Computed values

Crystal & Theory & Result \\
\hline
tetragonal MoO₂ (001) on cubic CaO (100) & r²SCAN+rVV10 & minimum interfacial distance 2.12 Å; interface dipole (ID) 2.23 eV \\
delafossite PtCoO₂ (011̄2) on B3 AlSb (110) & r²SCAN+rVV10 & minimum interfacial distance 1.83 Å; interface dipole (ID) 0.707 eV \\
hexagonal TaB₂ (101̄2) on cubic CaS (100) & r²SCAN+rVV10 & minimum interfacial distance 2.55 Å; interface dipole (ID) 1.50 eV \\
body-centered cubic Nb (100) on cubic CaO (100) & r²SCAN+rVV10 & minimum interfacial distance 2.21 Å; interface dipole (ID) 2.96 eV \\
trigonal SiO₂ (101̄0) on orthorhombic LaRhO₃ (110) & r²SCAN+rVV10 & minimum interfacial distance 1.63 Å \\
3C-Ag (100) on β-Li₃Sb (100), lattice match 3 & r²SCAN+rVV10 & minimum interfacial distance 2.44 Å; interface dipole (ID) 1.67 eV \\
cubic Laves phase NdMg₂ (111) on hexagonal K₃Sb (0001) & r²SCAN+rVV10 & minimum interfacial distance 3.32 Å; interface dipole (ID) 1.93 eV \\
trigonal Ta₂C (0001) on 4H SiC (0001)A & r²SCAN+rVV10 & minimum interfacial distance 2.31 Å; interface dipole (ID) 1.26 eV \\